DFT results

When the gas-phase protonolysis TS for Mo(NH2)F5 + NH3 → Mo(NH2)2F4 + HF (on the singlet potential energy surface) is calculated with ωB97X-D3(BJ), the Mo-F distance (breaking bond) is 2.59 Å, the Mo-F Mayer bond order (breaking bond) is 0.27, the H-N distance (breaking bond) is 1.51 Å, the H-N Mayer bond order (breaking bond) is 0.20, the Mo-N distance (forming bond) is 2.06 Å and the Mo-N Mayer bond order (forming bond) is 0.94.